First-principles data

oxygen-vacancy–hydrogen complex near the interface of an amorphous Al2O3 film on amorphous InGaZnO4, depth in a-Al2O3 = 1.2 Å, relative to interface 1; HSE (remark: one site in one model; a metastable level; the glass itself may hold the carrier; the passivant doesn't stay bonded at the defect; includes a wider rearrangement of the stack; this method missed its lab check); +2/+1 trap level above the valence band edge of amorphous InGaZnO4 1.93 eV
Ga vacancy with added H near the interface of amorphous SiO2 on amorphous InGaZnO4 (model 2), depth in a-InGaZnO4 = 2.4 Å, relative to interface 1; HISS (remark: one site in one model; a metastable level in HSE06; the defect moves or rebonds away from this site; includes a wider rearrangement of the stack; the same calculation in HSE06 missed its lab check); +2/+1 trap level above the valence band edge of amorphous InGaZnO4 2.27 eV; +1/0 trap level above the valence band edge of amorphous InGaZnO4 1.84 eV